First-principles data

At the N12 level, ZrCuGe (P4/nmm) shows a reflectance at 589 nm of 49.92 %, an optical constant n at 589 nm of 3.624, a k (589 nm) of 2.750, an optical constant n at 193 nm of 2.129 and a k (193 nm) of 2.465.